Computed values

When the reactant complex of the gas-phase ligand exchange Ru(EtCp)(dmpd) + AlCl3 → Ru(EtCp)Cl + Al(dmpd)Cl2 (singlet; dmpd: 2,4-dimethylpentadienyl) is calculated with PBE0-D3(BJ)//ωB97X-D3(BJ) (remark: not checked against measurements), the H − H(separated reactants) at 298 K is -135.1 kJ/mol.
We ran r²SCAN-D4//ωB97X-D3(BJ) on the reactant complex of the gas-phase protolysis ScCl3 + CH3CH2OH → Sc(CH3CH2O)Cl2 + HCl (singlet) (remark: not checked against measurements) and found that its H − H(separated reactants) at 298 K is -143.1 kJ/mol.
We ran PBE0-D3(BJ)//ωB97X-D3(BJ) on the reactant complex of the gas-phase oxidative addition Ru(acac)2(CO) + N2H4 → Ru(acac)2(NH2)2(CO) (singlet; acac: acetylacetonate) (remark: not checked against measurements) and found that its H − H(separated reactants) at 298 K is -132.5 kJ/mol.
When the reactant complex of the gas-phase abstraction Hf(N(CH3)2)3Cp + OH → Hf(CH3NCH2)(N(CH3)2)2Cp + H2O (doublet) is calculated with PBE0-D3(BJ)//ωB97X-D3(BJ) (remark: not checked against measurements), the H − H(separated reactants) at 298 K is -214.2 kJ/mol.
When the reactant complex of the gas-phase ligand exchange VOCl3 + AlI3 → VOCl2I + AlClI2 (singlet) is calculated with PW6B95-D3(BJ)//ωB97X-D3(BJ) (remark: not checked against measurements), the H − H(separated reactants) at 298 K is -64.7 kJ/mol.
We ran ωB97M-V//ωB97X-D3(BJ) on the initial complex formed between Ti(CH3)Cl3 and HCOOH in the gas phase before protolytic cleavage to Ti(HCOO)(CH3)Cl2 and HCl (singlet) (remark: not checked against measurements) and found that its H − H(separated reactants) at 298 K is -41.2 kJ/mol.
We ran ωB97M-V//ωB97X-D3(BJ) on the reactant complex of the gas-phase abstraction Ta(CH3)3Cl2 + CF3 → Ta(CH2)(CH3)2Cl2 + CHF3 (doublet) (remark: not checked against measurements) and found that its H − H(separated reactants) at 298 K is -7.3 kJ/mol.
When an intermediate of the gas-phase oxygen transfer Ir(CH2CHCH2)(CO)3 + N2O → IrO(CH2CHCH2)(CO)3 + N2 (singlet, in which the incoming O or N is bound to a CO's carbon) is calculated with PBE0-D3(BJ)//ωB97X-D3(BJ) (remark: not checked against measurements), the H − H(separated reactants) at 298 K is -196.8 kJ/mol.
When the initial complex formed between WO(CH3O)Cl3 and CH3OH in the gas phase before protolytic cleavage to WO(CH3O)2Cl2 and HCl (singlet) is calculated with r²SCAN-D4//ωB97X-D3(BJ) (remark: not checked against measurements), the H − H(separated reactants) at 298 K is -67.3 kJ/mol.
We ran ωB97M-V//ωB97X-D3(BJ) on the reactant complex of the gas-phase abstraction Co(tmeda)Cl2 + NH2 → Co(CH3N(CH3)CH2CHN(CH3)CH3)Cl2 + NH3 (triplet; tmeda: tetramethylethylenediamine) (remark: not checked against measurements; spin-contaminated) and found that its H − H(separated reactants) at 298 K is -25.5 kJ/mol.
When the reactant complex of the gas-phase oxidative addition Rh(MeCp) + HBr → RhH(MeCp)Br (triplet) is calculated with PW6B95-D3(BJ)//ωB97X-D3(BJ) (remark: not checked against measurements), the H − H(separated reactants) at 298 K is -57.4 kJ/mol.
When the initial complex formed between Al(OH)2F and H2O in the gas phase before protolytic cleavage to Al(OH)3 and HF (singlet) is calculated with PBE0-D3(BJ)//ωB97X-D3(BJ) (remark: not checked against measurements), the H − H(separated reactants) at 298 K is -98.6 kJ/mol.
When the product complex (PC) for the ligand exchange WO2Cl2(g) + AlH(CH3)2(g) → WH(O)2Cl(g) + Al(CH3)2Cl(g) (singlet) is calculated with r²SCAN-D4//ωB97X-D3(BJ) (remark: not checked against measurements), the H − H(separated reactants) at 298 K is -158.5 kJ/mol.
When a ligand-transfer intermediate in the gas-phase reaction WOF4 + AlI3 → WOF3I + AlFI2 (singlet, with both the old and the new bonds, off the path) is calculated with PBE0-D3(BJ)//ωB97X-D3(BJ) (remark: not checked against measurements), the H − H(separated reactants) at 298 K is -76.7 kJ/mol.
We ran r²SCAN-D4//ωB97X-D3(BJ) on the pre-reaction complex of the gas-phase protolysis Ta(CH3)3Cl2 + CH3C(O)OH → Ta(CH3C(O)O)(CH3)2Cl2 + CH4 (singlet) (remark: not checked against measurements) and found that its H − H(separated reactants) at 298 K is -42.0 kJ/mol.
When the product complex of the gas-phase abstraction Ti(N(CH3)2)2Cl2 + O → Ti(CH3NCH2)(N(CH3)2)Cl2 + OH (triplet) is calculated with r²SCAN-D4//ωB97X-D3(BJ) (remark: not checked against measurements), the H − H(separated reactants) at 298 K is -334.5 kJ/mol.